We ran ωB97M-V/SMD//B3LYP-D4 on the Si(NH2)2F-NH2 + HF reaction in water (Si–N bond breaking, silicon nitride cluster model) (with 3 extra explicit water molecules and 1 M etchant, via an associative route) (remark: this method missed its lab check) and found that its Gibbs energy of the reactant complex relative to the separated reactants (25 °C) is 14.5 kJ/mol, its Gibbs energy of the first transition state relative to the separated reactants (Si-F forms, 25 °C) is 20.3 kJ/mol, its Gibbs energy of the first intermediate relative to the separated reactants (adduct, 25 °C) is -44.4 kJ/mol, its Gibbs energy of the second intermediate relative to the separated reactants (adduct, 25 °C) is -45.1 kJ/mol, its Gibbs energy of the second transition state relative to the separated reactants (Si-N breaks, 25 °C) is -21.4 kJ/mol and its Gibbs energy of the product complex relative to the separated reactants (25 °C) is -128.2 kJ/mol.

When Si substituting for Al at the I1 intrinsic stacking fault on (0001) in hexagonal AlN (aluminum nitride) [P63mc] (q = +1) is calculated with HSE06 on r2SCAN geometries (remark: not checked against measurements), the segregation energy (on the site nearest the fault plane, negative if bound, from the side of the polar fault on which the guest's energy is lower) is 0.066 eV and the segregation energy (on the lowest site near the fault, negative if bound, from the side of the polar fault on which the guest's energy is lower) is 0.004 eV.

We ran r2SCAN+rVV10 on the reaction WF6 → WF6* (between the inhibitors) at a full inhibitor layer of aniline (bound by aniline → C6H6N* + ½ H2; 4.5 per nm²), less one molecule per cell, on clean TiN(100) (surface cell area 1.78 nm²) (remark: not checked against measurements; the top may be a constrained point on the way into the layer) and found that its transition-state energy (relative to the separated reactants) is -0.53 eV.

When Cl on C's site next to a vacancy of C in 4H-SiC [P63mc] (on the hexagonal site of C and the hexagonal site of C, net spin 1 μB at charge +2 and 0 μB at charge +1, in a metastable form at charge +2) is calculated with r²SCAN (remark: such energies were too low in their lab check), the vertical emission energy if radiative (electron capture at charge +2) is 1.17 eV, the vertical photoionization energy (electron release from charge +1) is 2.13 eV, the vertical emission energy if radiative (hole capture at charge +1) is 0.48 eV and the vertical photoionization energy (hole release from charge +2) is 1.44 eV.